Calculated properties

We ran r²SCAN-D4//ωB97X-D3(BJ) on SiHF2⁺ formation from gas-phase SiHF2Cl (e⁻ + SiHF2Cl → SiHF2⁺ + Cl + 2e⁻) (remark: not checked against measurements) and found that its thermochemical threshold energy at 0 K is 13.45 eV.
We ran r²SCAN+rVV10 on the band of the Ge-H stretch of GeH3 bonded to Si (mixed with the Si-H stretch of SiH bonded to three Si; one mode per cell) at the reacting site before the step GeH3* → GeH* + H2(g) (at two bonded surface atoms (Si-GeH3 and Si-H)) on otherwise H-covered Si(110) (1.3 nm² cell) and found that its harmonic wavenumber is 2177 cm-1, its anharmonic wavenumber (Morse estimate) is 2099 cm-1 and its harmonic wavenumber with D in place of H is 1560 cm-1.
We ran scalar-relativistic PBE0 on an isolated pair of neutral Xe and Cs atoms (lowest electronic state found, classical scattering by the repulsive part of the potential, by centre-of-mass energy) (remark: not checked against measurements) and found that its momentum-transfer cross section (at 100 eV) is 7.13 Å², its momentum-transfer cross section (at 300 eV) is 4.19 Å², its momentum-transfer cross section (at 1000 eV) is 2.22 Å² and its momentum-transfer cross section (at 3000 eV) is 1.16 Å².
We ran transition-state theory on r²SCAN-D4//PBE0-D3(BJ) on the gas-phase reaction SnH3(NiPr2) → SnH2 + HNiPr2 (remark: not checked against measurements) and found that its log10 of the high-pressure rate constant in s⁻¹ (200 °C) is -4.5, its log10 of the high-pressure rate constant in s⁻¹ (300 °C) is -1.4 and its log10 of the high-pressure rate constant in s⁻¹ (400 °C) is 0.8.
When the removal of one surface atom as CO2(g) on 4H-SiC(0001), with one H on each top Si atom, after adsorbing 6.1 O per nm² (0.98 nm² cell) is calculated with r²SCAN+rVV10 (remark: not checked against measurements; a rebuilt layer, which a real surface needn't reach; an upper bound; on the hexagonally stacked one of this polytype's two terraces; this coverage is unstable against its neighbours, or a lower structure was missed), the removal energy (at the easiest site found, with any ligands taken from the surface) is 7.84 eV.
When an N vacancy in a TiN(001)-electrode stack of amorphous Al2O3 holding 5.2 more O per nm² (4.3 Å inside the electrode from interface 1, at a site bonded to 6 Ti, 8.6×10¹³ per cm²) is calculated with r2SCAN (remark: one site in one model), the shortest distance across the vacancy, Ti-Ti is 3.05 Å.
We ran HSE06 (partly with r²SCAN force constants) + T-matrix and Boltzmann transport on an Y-for-Al substitution (Y_{Al}) in 2H-aluminum nitride (neutral, 1e20 defects/cm³) (remark: the same calculation in r2SCAN missed its lab check) and found that its mean phonon-defect scattering rate from the mass change alone (2 THz) is 0.77 ns⁻¹, its mean phonon-defect scattering rate from the mass change alone (3 THz) is 5.7 ns⁻¹, its mean phonon-defect scattering rate from the mass change alone (4 THz) is 35 ns⁻¹, its mean phonon-defect scattering rate from the mass change alone (6 THz) is 200 ns⁻¹, its mean phonon-defect scattering rate from the mass change alone (8 THz) is 60 ns⁻¹ and its mean phonon-defect scattering rate from the mass change alone (12 THz) is 62 ns⁻¹.
When the reaction Hf(OCH3)3* + F* + CH3OH(g) → Hf(OCH3)4* + HF(g) at a top Hf atom (originally bonded to 5 F and 1 O) on amorphous HfO2 with 6.7 F per nm² (1.19 nm² cell) is calculated with rev-vdW-DF2//r²SCAN+rVV10 (remark: not checked against measurements; one patch of a glass that a learned potential made; the surface is metastable, as it has a lower form), the reaction energy of the ligand's uptake is 0.28 eV.
We ran r2SCAN on an O atom (bonded to 3 In and 1 Zn; 3.27 Å from the defect) at an O vacancy (charge +2; the missing O was bonded to 4 In; nearest metals In at 2.3 Å, In at 2.3 Å, In at 2.6 Å, In at 2.6 Å and In at 3.3 Å) in amorphous In-Ga-Zn-O (In:Ga:Zn = 4:2:3) (remark: not checked against measurements; a learned potential made the glass; without the cell's charged background, about 0.2 eV higher per unit of positive charge; with the core hole its sign may differ) and found that its initial-state O 1s binding-energy shift (relative to its element's mean in the defect-free film) is -0.14 eV and its initial-state O 1s binding-energy shift (relative to the same atom without the defect) is 0.13 eV.
We ran rev-vdW-DF2 on the dissociation of adsorbed CCN into adsorbed C2 and N on the Al/Rh-terminated RhAl(110) surface (remark: not checked against measurements) and found that its reaction energy (each species adsorbed separately) is -0.14 eV.
We ran LAK on r²SCAN geometries on a Zn atom (bonded to 4 O; 3.77 Å from the defect) at interstitial H (charge +1; as a hydroxyl; nearest metals Zn at 2.5 Å, Zn at 2.7 Å, Zn at 2.8 Å, Ga at 2.8 Å and Ga at 3.1 Å) in gallium zinc oxide (amorphous, 1 Ga per 2 Zn) (remark: such values missed their lab check; a learned potential made the glass; includes a lasting rearrangement of the glass) and found that its quadrupole coupling C_Q of ⁶⁷Zn is 18.9 MHz.
We ran LAK on r²SCAN geometries on an O atom (bonded to 2 In, 1 Ga and 1 Zn at 1.88 to 2.25 Å) in amorphous In-Ga-Zn-O (In:Ga:Zn = 3:1:2) (defect-free, quenched sample 7) (remark: such values missed their lab check; a learned potential made the glass) and found that its quadrupole coupling C_Q of ¹⁷O is 1.38 MHz.
When a rearranged form of amorphous SiO2 with F, after adsorbing 0.7 HF per nm² (1.45 nm² cell) is calculated with r²SCAN+rVV10 (remark: a rebuilt layer, which a real surface needn't reach; one patch of a glass that a learned potential made), the number of broken back bonds in the cell is 1.
When the reaction MoH2Cp2* → MoH2(cyclo[CCHCHCHCH])(Cp)* + H* on Mo(110) precovered with 11.4 O per nm² (1.75 nm² cell) is calculated with rev-vdW-DF2 (remark: this method missed its lab check on clean surfaces' barriers; the layer has a lower arrangement that the search missed; the barrier may be far too high, as the path may not begin at the reactant's lowest pose; the layer rearranges into a higher form than its reference, and a lower one may exist; it binds differently on the clean surface), the energy of the transition state less that on the clean surface, both relative to the gas is 3.06 eV.
We ran ωB97X-D3(BJ) on gaseous NiH(acac) (acac: acetylacetonate) and found that its dipole moment is 3.61 D.
When CoO* on Co(0001) is calculated with RPBE//rev-vdW-DF2 (remark: the same calculation in rev-vdW-DF2 missed its lab check), the adsorption energy (negative if bound) is -3.54 eV and the formation energy (against Co(s), H2O(g) and H2(g)) is 1.32 eV.
When adsorbed NO splitting into N* and O* on Si-terminated MnP-type RhSi(011) (cell axes ordered b < a < c) is calculated with rev-vdW-DF2 (remark: this method missed its lab check), the activation barrier from the adsorbed reactant is 0.38 eV.
When the reaction MoCl5 → MoCl4* + Cl* at a full inhibitor layer of ethanol (bound by EtOH + OH* → C2H5O* + H2O; 5.4 per nm²) on amorphous Al2O3 with 7.2×10¹⁴ OH/cm² (1.11 nm² cell, gas at 10 Pa) is calculated with transition-state theory on r²SCAN+rVV10 (remark: not checked against measurements; from a constrained structure, not a true saddle; one patch of a glass that a learned potential made; the slab has a lower form; the top may be a constrained point on the way into the layer; with estimated vibrations), the log10 of the prefactor of the reaction from the adsorbed state in s⁻¹ (400 °C) is 15.0 and the log10 of the rate constant of the reaction from the adsorbed state in s⁻¹ (400 °C) is 5.1.
When the surface reaction Mo(CO)5(ad) → Mo(CO)4(ad) + CO(ad) on Si-terminated MoSi2(10-11) (hexagonal phase) is calculated with r²SCAN+rVV10//rev-vdW-DF2 (remark: this method puts whole depositions too far uphill; the surface itself rearranges), the reaction energy (each species adsorbed separately) is -0.55 eV.
When a freestanding 1.04-nm-thick (100)-oriented thin film of RuAl (ruthenium aluminide) (space group Pm-3m) (7 atomic layers, both faces Al-terminated, with 5.6 Cl atoms/nm² adsorbed in an ordered layer on the top face) is calculated with r2SCAN, the density of states at the Fermi level (per atom of the conductor) is 0.590 states/(eV atom).
When CO on NH-covered TiN(111) (θ = 1 ML NH, next-layer N sites) (coverage 1.08 per nm², intact) is calculated with r²SCAN+rVV10 (remark: an idealized termination; a bond of the surface opens), the shortest bond from adsorbate C to surface N is 1.21 Å and the largest change in C-O bond length on adsorption is 0.045 Å.
When the reaction Ru(tmm)(CO)3 → Ru(CO)3* + tmm* (Ru(tmm)(CO)3 = tricarbonyl(trimethylenemethane)ruthenium) at a full inhibitor layer of butanethiol (bound by BuSH → C4H9S* + H*; 5.1 per nm²) on clean (001) surface of C54-type TiSi2 (1.57 nm² cell, gas at 10 Pa) is calculated with transition-state theory on optB88-vdW//r²SCAN+rVV10 (remark: not checked against measurements; a surface atom is drawn up, over an unknown barrier; from a constrained structure, not a true saddle; its electronic state is in doubt; other bonds change too; the final products' energy is unknown; the slab has a lower form; with estimated vibrations), the log10 of the net rate per site in s⁻¹, ignoring competing reactions (150 °C) is -37.0, the log10 of the net rate per site in s⁻¹, ignoring competing reactions (250 °C) is -30.4 and the log10 of the net rate per site in s⁻¹, ignoring competing reactions (350 °C) is -25.8.
When TaCoSi (space group Pnma) (r2SCAN structure, axes b < a < c) is calculated with r²SCAN + Boltzmann transport with a constant relaxation time (remark: this method missed its lab check on Hall coefficients for a constant mean free path; the mean Hall coefficient's sign depends on the scattering that is assumed), the ordinary weak-field Hall coefficient at 295 K (negative if electron-like) (field along a) is -39.9 ×10⁻¹⁰ m³/C, the ordinary weak-field Hall coefficient at 295 K (negative if electron-like) (field along b) is 0.111 ×10⁻¹⁰ m³/C, the ordinary weak-field Hall coefficient at 295 K (negative if electron-like) (field along c) is -5.75 ×10⁻¹⁰ m³/C and the ordinary weak-field Hall coefficient at 295 K (negative if electron-like) (averaged over directions) is -15.2 ×10⁻¹⁰ m³/C.
We ran harmonic transition-state theory on r²SCAN+rVV10//rev-vdW-DF2 on the reaction CH2CHOH* → CH2COH* + H* on Ir(111) (remark: the same calculation in rev-vdW-DF2 missed its lab check on barriers) and found that its log10 of the forward rate constant in s⁻¹ (200 °C) is 8.9, its log10 of the forward rate constant in s⁻¹ (300 °C) is 9.6, its log10 of the forward rate constant in s⁻¹ (400 °C) is 10.1, its log10 of the backward rate constant in s⁻¹ (300 °C, per site at unit coverages) is 4.3 and its log10 of the reaction probability per collision from the gas (300 °C) is 0.0.
When the wet-etch step in which aqueous H2F3⁻ breaks the Si-O bond of the SiO2 cluster model SiF3-OSiH3 (3 further explicit waters, etchant at 1 mol/L, associative path) is calculated with ωB97M-V/C-PCM//B3LYP-D4 (remark: this method missed its lab check; the change with temperature is unreliable), the log10 of the Eyring rate per bond in s⁻¹ (80 °C, 1 mol/L of etchant) is 6.3.
We ran DD-PBE0 on F_i in amorphous Ga2O3 (at a site where it rests at charge -1 as a fluoride ion, with F bonded to Ga at 2.00 Å, Ga at 2.14 Å, Fermi level at the conduction band minimum, against ½F2) (remark: a learned potential made the glass; not checked against measurements; one site in one model) and found that its formation energy (charge -1) is -4.61 eV.
When the reaction [C4H12NSi]H* + Ru(EtCp)2 → [C4H12NSi]Ru(EtCp)* + EtCpH (Ru(EtCp)2 = bis(ethylcyclopentadienyl)ruthenium) at a full inhibitor layer of bis(dimethylamino)dimethylsilane (bound by SiMe2(NMe2)2 + 2 H* → SiC4H13N* + C2H7N; 2.0 per nm²) on OH-terminated a-WO3 (4.1 OH/nm²) as a model for tungsten native oxide (1.46 nm² cell) is calculated with optB88-vdW//r²SCAN+rVV10 (remark: not checked against measurements; a structure isn't fully relaxed; from a constrained structure, not a true saddle; one patch of a glass that a learned potential made), the transition-state energy (relative to the separated reactants) is 3.68 eV and the activation barrier (from the adsorbed state) is 4.72 eV.
When trisilylamine adsorbed on bare rutile SnO2(110) (coverage 0.78 per nm², reacted: split into Si3NH8 (on O) and H (on O), 1 Si-H bond opened) is calculated with rev-vdW-DF2//r²SCAN+rVV10 (remark: not checked against measurements; electrons probably enter the slab's conduction band, so it's sensitive to the cell and method; depends on the slab's thickness; other products may be lower), the reactive adsorption energy from the gas (negative if exothermic) is -3.97 eV.
We ran LAK on r²SCAN geometries on an O atom (neighbours Zn at 1.97 Å (which has 4 O), In at 2.06 Å (4 O), In at 2.10 Å (5 O); 2.63 Å from the defect) at an O vacancy (charge +1; the missing O was bonded to 3 In; nearest metals In at 2.1 Å, In at 2.3 Å, In at 2.5 Å, Ga at 3.2 Å and Zn at 3.6 Å) in amorphous InGaZnO4 of low density (4.75 g/cm³) (remark: not checked against measurements; a learned potential made the glass; it may ionize in a larger cell; this form is never the stable one in HSE06) and found that its isotropic ¹⁷O hyperfine coupling is -103 MHz, its principal ¹⁷O hyperfine value (smallest in size) is -97.0 MHz, its principal ¹⁷O hyperfine value (middle in size) is -97.0 MHz and its principal ¹⁷O hyperfine value (largest in size) is -116 MHz.
When the reaction RuH2(PF3)4(g) + 4 O3(g) → Ru(s) + 4 POF3(g) + H2(g) + 4 O2(g) is calculated with ωB97M-V with measured sublimation enthalpies (remark: this method missed its lab check), the reaction enthalpy at 298 K is -17.21 eV.
When the Ar interstitial (Ar_{i}) in baddeleyite (zirconia) is calculated with r²SCAN with HSE06 band edges (remark: the carriers may be the host's own; a lower state may be missing; the host's gap may be too narrow; the carriers probably lie mostly on the host's atoms), the transition level above valence band (+2/0) is 1.63 eV, the transition level below conduction band (+2/0) is 3.58 eV, the transition level above valence band (0/-1) is 4.80 eV and the transition level below conduction band (0/-1) is 0.40 eV.
We ran HSE06 on interstitial O in amorphous Ga-Zn-O with an Ga/Zn atomic ratio of 1/1 (at a site where it rests at charge 0 as a peroxide ion, with O bonded to Zn at 2.02 Å, Ga at 2.04 Å, Zn at 2.25 Å, and O bonded to Zn at 1.99 Å, Zn at 2.02 Å, Fermi level at the conduction band minimum, against ½O2) (remark: a learned potential made the glass; not checked against measurements, and a related check on crystals missed; a single hole may be bound too weakly; one site in one model) and found that its formation energy (charge -1) is -0.10 eV.